First-principles data

crystal  space group  case  functional  remark  V/N [A^3/atom]
trigonal InAl₂NP₂  P3m1  -  r2SCAN meta-GGA  -  18
tetragonal scandium nickel carbide (ScNiC₂)  P4/nmm  -  HSE06 hybrid DFT  -  10
monoclinic HfNbSe₂Te₂  C2/m  under biaxial strain of -0.5% in the (100) plane  r2SCAN+rVV10  -  26
CoPtAl2  P21  -1.5% uniaxial strain along [100]  HSE06 hybrid DFT  doubtful  14